When a Ba-on-Fr substitution in trigonal AlF6Fr2Li in P-3m1 (1 out of 6) is calculated with r2SCAN, the total spin moment per cell is 0.926 μ_B and the largest local magnetic moment (spin contribution) is 0.078 μ_B.
We ran optB88-vdW on neutral Ba on the Zr site in monoclinic BaO5SiZr in C2/c (supercell of 32 atoms) and found that its total spin moment per cell is 1.999 μ_B and its largest local magnetic moment (spin contribution) is 0.420 μ_B.
When an In-on-vanadium substitution in monoclinic lutetium orthovanadate in C2/c (1 out of 4) is calculated with PBEsol, the total spin moment per cell is 2 μ_B and the largest local magnetic moment (spin contribution) is 0.314 μ_B.
When an I-on-Se substitution (site 4 of 4) in trigonal HfS2Se2Zr in P3m1 (1 out of 16) is calculated with r2SCAN+D3(BJ)-ATM (remark: doubtful), the total spin moment per cell is 0.257 μ_B and the largest local magnetic moment (spin contribution) is 0.042 μ_B.
When an In-on-Mg substitution (site 2 of 2) in orthorhombic magnesium orthovanadate in Cmce (1 out of 6) is calculated with r2SCAN, the total spin moment per cell is 1 μ_B and the largest local magnetic moment (spin contribution) is 0.368 μ_B.
When Cd substituting for Y in 2H-YCuO2 in P63/mmc (1 in 8) is calculated with r2SCAN, the total spin moment per cell is 1 μ_B and the largest local magnetic moment (spin contribution) is 0.114 μ_B.
When the neutral P vacancy (site 1 of 4) in rhombohedral Al6As3InP4 in R3m (supercell of 42 atoms) is calculated with HSE06 (remark: doubtful), the total spin moment per cell is 0.500 μ_B and the largest local magnetic moment (spin contribution) is 0.042 μ_B.
We ran r2SCAN on a Si-on-Ga substitution in tetragonal GaI4Na3 in I4/mmm (1 out of 4) (remark: doubtful) and found that its total spin moment per cell is 0.333 μ_B and its largest local magnetic moment (spin contribution) is 0.183 μ_B.